Simulation summary

r2SCAN molecular dynamics predicts that the recoil ejection of Cl from the surface of aminated monoclinic HfO2(001), with 3.8 bridging NH2 and 3.8 bridging OH per nm², then modified (added HCl: 1.9 per nm²) (kick along the outward normal to the Cl atom, which has 2 Cl-Hf bonds to the surface and lies 0.96 Å below the highest atom, 1.06 nm² cell at 0 K) (remark: not checked against measurements; it probably comes clear as an ion, and the cost of making it neutral is counted; from the kinematics of one elastic head-on hit from behind, so not a sputtering threshold) has a kinematic minimum of the He ion energy for producing the threshold recoil of 19.1 eV, a kinematic minimum of the Ne ion energy for producing the threshold recoil of 7.53 eV, a kinematic minimum of the Ar ion energy for producing the threshold recoil of 6.99 eV, a kinematic minimum of the Kr ion energy for producing the threshold recoil of 8.34 eV, a kinematic minimum of the Xe ion energy for producing the threshold recoil of 10.4 eV and a threshold electron energy for knock-on ejection of 102 keV.

DFT-r2SCAN gives a Zn atom (bonded to 4 O at 1.93 to 2.09 Å) in amorphous gallium zinc oxide with an atomic Ga:Zn ratio of 2:1 (defect-free, quenched sample 5) (remark: such values missed their lab check; a learned potential made the glass) a ⁶⁷Zn NMR quadrupolar coupling parameter C_Q of 23.8 MHz and a η_Q of 0.50.

PBEsol on r2SCAN geometries gives an extra Ti atom in porous organosilicate glass (SiCOH) with two methyl groups to three Si (charge 0, mean over cells) (remark: not checked against measurements; the glass is a bond-switching model; charge or spin leaves the guest in some cells; a lower path may be missing; a saddle is unconfirmed) a barrier to diffuse 10 Å from its lowest-energy site of 2.79 eV.

HISS predicts that a normal near-interface Al-O bond in the o-HfO₂(100) on a-Al₂O₃ system (1.1 Å into the amorphous Al2O3 from interface 1, total charge 0, reaction: Al-O + H2 → Al-H + H-O) (remark: one path at one site in one model; an end point may not be fully relaxed; may include a change elsewhere in the stack; not checked against measurements) has a forward reaction barrier of 0.66 eV, an activation energy of the reverse reaction of 0.47 eV and a ΔE = E_final − E_initial of 0.20 eV.

DFT-r2SCAN gives a Zn atom (bonded to 4 O; 2.75 Å from the defect) at interstitial H (charge -1; as H on metal; nearest metals In at 1.8 Å, Zn at 2.5 Å, Zn at 2.6 Å, Zn at 2.7 Å and Zn at 3.2 Å) in amorphous indium zinc oxide with an atomic In:Zn ratio of 1:3 (remark: not checked against measurements; a learned potential made the glass; usually not the lowest form at this charge; without the cell's charged background, about 0.2 eV higher per unit of positive charge; with the core hole its sign may differ) a Zn 1s binding energy shift in the initial-state approximation, relative to the Zn mean in the pristine film of 0.35 eV and a Zn 1s binding energy shift in the initial-state approximation, relative to the same atom without the defect of -0.01 eV.

r2SCAN with a full core hole gives an O atom (neighbours Zn at 1.94 Å (which has 4 O), In at 2.05 Å (5 O), In at 2.20 Å (6 O), In at 2.27 Å (6 O)) in amorphous In-Zn oxide (In:Zn = 5:1) (defect-free, quenched sample 7, 1 eV broadening, energy scale calibrated to ZnO's measured peak) (remark: not checked against measurements; a learned potential made the glass) an oxygen K-edge photoabsorption cross section at peak 1 of 3 of 0.81 Mb, a σ_abs at O K-edge peak 2 of 3 of 0.78 Mb and an O K-edge XANES peak cross-section (peak 3 of 3) of 0.44 Mb.

PBEsol with a finer k-mesh on r2SCAN+rVV10 geometries gives a shorted capacitor of polar (Pca21) ZrO2 (001) between Ta-ended TaC(111) electrodes (8 cation planes thick, rock-salt TaC strained to fit the film, abrupt single-domain model, polarization counted from cubic fluorite) (remark: the same calculation in HSE06 missed its lab check) an electron barrier height for polarization directed away from the interface of 0.70 eV and an electron barrier height for polarization directed toward the interface of 1.42 eV.

RPBE on r2SCAN geometries gives tin interstitial in amorphous Pd₈₀Si₂₀ (relaxed from the largest voids, mean over sites) (remark: not checked against measurements; a learned potential made the glass) a dissolution energy relative to bulk Sn of -0.60 eV and a saddle-point solution energy of the lowest-barrier hop vs. bulk Sn of 0.33 eV.

HSE06 ΔSCF on r2SCAN geometries gives the gallium-fluorine pair (Ga_Ge–Fᵢ) in Ge (at the measured lattice, charge 0, atom: F with 1 Ge at 1.86 Å and 1 Ga at 1.93 Å, part of the defect) (remark: such values missed their lab check, which had only other elements; one k-point can split like atoms by about 0.3 eV) a F 1s BE shift referenced to the F_i defect with charge -1 of 3.39 eV.

r2SCAN+rVV10 predicts that the reaction Si-O + H2 → Si-H + H-O of one molecule with one Si-O bond in low-density a-SiO₂ (at one 1.64 Å bond picked for a low product, with the attacked Si bonded to 4 O, and the leaving O to 2 Si at an angle of 134° to the bond, in the product) (remark: the glass is a bond-switching model) has a Si–O distance (attacked atom to leaving atom) of 3.40 angstrom, an interatomic distance from the attacked Si center to the attacking H of the reacting molecule of 1.46 angstrom, a distance between the molecule's attacking and transferred hydrogen atoms of 3.21 angstrom and a d(O_leaving–H_transferred) of 0.97 angstrom.

G0W0@ωB97X-D3(BJ)//ωB97X-D3(BJ) predicts that gaseous SiI4 (name: silicon tetraiodide) has an electron binding energy of occupied level 1, numbered downward from the highest with degenerate levels taken together of 9.7 eV, an electron binding energy of occupied level 2, numbered downward from the highest with degenerate levels taken together of 10.3 eV, an electron binding energy of occupied level 3, numbered downward from the highest with degenerate levels taken together of 10.8 eV, an electron binding energy of occupied level 4, numbered downward from the highest with degenerate levels taken together of 12.7 eV and an electron binding energy of occupied level 5, numbered downward from the highest with degenerate levels taken together of 16.3 eV.

transition-state theory on r2SCAN+rVV10 predicts that the reaction Ge-S + NH3 → Ge-NH2 + H-S of one molecule with one Ge-S bond in amorphous GeS2 (at one 2.22 Å bond picked as typical, with the attacked Ge bonded to 4 S, and the leaving S to 2 Ge at an angle of 100° to the bond) (remark: not checked against measurements; a learned potential made the glass; other bonds change too; the highest of 2 saddles; includes the molecule's move from another atom, where it may react more easily; no tunnelling or back reaction) has a log10(A/s⁻¹) at 25 °C (ZPE term included in A) of 13.3, a log10 of the first-order rate constant in s⁻¹ at 400 °C for a molecule adjacent to the bond of 3.9, a log10(A/s⁻¹) at 400 °C (ZPE term included in A) of 12.9, a log10 of the first-order rate constant in s⁻¹ at 900 °C for a molecule adjacent to the bond of 7.6 and a log10(A/s⁻¹) at 900 °C (ZPE term included in A) of 12.8.